| formula | space group | functional | conduction-band effective mass [m_0] |
|---|---|---|---|
| LiBS2 | I-42d | DFT-PBEsol | 0.41 |
| ScAgSe2 | P2/m | DFT (LDA) | 0.69 |